Simulation summary

optB88-vdW run on orthorhombic LuCoC₂ in Amm2 finished: V/N = 11 Å3/atom